Calculated properties

- ordered Sb2Se2.625S0.375 (#2), Se-site vacancy (V_Se), Wyck. 2i, x/a = 0.39, y/b = 0.7, z/c = 0.71: r²SCAN+rVV10 with HSE06 band edges (remark: further charges may be stable) emission bandwidth at room temperature for electron capture by a center of charge +1 0.39 eV
- wurtzite CdTe, self-trapped electron: r²SCAN+rVV10 (remark: no self-trapped carrier was found) self-trapping energy 0.00 eV
- Mg3Nb2O8 (#64), H interstitial (H_i): DD-RSH-CAM (+/0) CTL above the VBM 5.80 eV, (+/0) CTL below the CBM 2.15 eV, (0/-) CTL above the VBM 5.90 eV, (0/-) CTL below the CBM 2.05 eV
- FeC6H2O4N2·2H2O (P-1), (010) surface, ending in H over O, H and O: r²SCAN+rVV10 surface formation energy 0.28 J m⁻²
- Tutton's salt Cs2Fe(SO4)2·6H2O, (010)-oriented surface, outermost layer O, subsurface OH: r²SCAN+U Fe magnetic moment (topmost sites, within atomic spheres) 3.51 μB
- Tl2GeO3 (#36): r²SCAN+rVV10 calculated monolayer band gap 3.14 eV, calculated monolayer band gap with spin-orbit coupling 3.05 eV
- Ti0.25Zr0.75Si2 (#63), random alloy: r2SCAN alloy mixing energy E_mix 20.1 meV atom⁻¹, enthalpic interaction parameter 0.322 eV per shared site, volumetric mass density 4.68 g/cm3, excess volume relative to Vegard's law 0.5 %
- CuCrP2S6 (#14), (001)-oriented surface, outermost layer 6 S, subsurface Cu: r²SCAN+rVV10 cleavage energy Ecl 19.7 meV/Å^2, directionally averaged tensile surface stress 0.1 N/m
- InSb(P2O7)2 (#33): r2SCAN shortest P–O distance 1.48 Å, shortest Sb–O distance 1.94 Å, shortest In–O distance 2.09 Å
- La2MnAgAs2O2 (#115), neutral O-site vacancy (V_O), 1d site (0, 0, 0.5), under O-rich conditions: r2SCAN energy of formation 4.55 eV
- AuSn (Cmcm), neutral Au vacancy, Au-rich: r2SCAN unrelaxed defect formation energy 0.77 eV
- TbPtSb (F-43m), Sb vacancy: r²SCAN with HSE06 band edges (remark: further charges may be stable) unpaired electron count at charge +1 0.00, unpaired electron count at charge 0 1